He_i at the 90° Shockley partial in Ge [Fd-3m] (Burgers vector 1/6⟨112⟩, line along ⟨110⟩, glide plane (111), core structure: glide set, with the single-period reconstruction, one defect per 16.1 Å of line) was studied in DFT (r2SCAN), where its distance from He to its nearest atom (in the bulk, charge 0) equals 2.51 Å, its Löwdin charge of He (in the bulk, charge 0) equals 0.05 e and its relaxation volume (in the bulk, charge 0) equals 4.7 Å³.